DFT results

formula  symmetry  functional  static k value
LiNa5TePo2  Imm2, No. 44  r2SCAN  8.4